Computed values

(010)-oriented Sn₂GeSi surface (space group No. 8), 11.0 Å thick film by DFT-LDA (remark: doubtful: it includes the strain energy of another functional's geometry) -> surface energy per unit area 0.65 J/m²
CdZnS2 (space group R3m), (11-20) surface, 7.9 Å film by PET-MAD-S 1.6+D3(BJ) (machine-learned potential) -> surface energy per unit area 0.56 J/m²
(010)-oriented Nb₂AsP surface (space group No. 44), 5.1 Å thick film by optB88-vdW -> surface energy per unit area 2.58 J/m²
In4P2AsSb (space group Cm), (010) surface, 6.4 Å film by DFT (PBEsol) -> surface energy per unit area 0.57 J/m²
InAuNiSn (space group P3m1), (11-20) surface, 6.2 Å film by DFT (PBE) (remark: doubtful: it includes the strain energy of another functional's geometry) -> surface energy per unit area 0.81 J/m²
niobium phosphide (NbP) (space group No. 109), (110)-oriented surface, 3.5 Å thick film by DFT (PBE) -> surface energy per unit area 2.08 J/m²
(112̄0)-oriented SrPbF₄ surface (space group No. 166), 6.3 Å thick film by PET-MAD-S 1.6+D3(BJ) (machine-learned potential) -> surface energy per unit area 0.61 J/m²
(110)-oriented rock-salt hafnium carbide surface (space group No. 225), 9.7 Å thick film by DFT (PBE) (remark: doubtful: it includes the strain energy of another functional's geometry) -> surface energy per unit area 3.65 J/m² [measured: HfC (phase not stated): mean surface energy = 2.13 J/m² (1723 K, multiphase equilibrium)]